Simulation summary

When BaPbHfNbO₆ in F-43m, no. 216 is calculated with PBEsol (remark: doubtful: the cell and its end members may not have kept one structure), the excess enthalpy over a mechanical mixture of Fm-3m Ba₂HfNbO₆ and Fm-3m Pb₂HfNbO₆ is 1.396 meV per atom.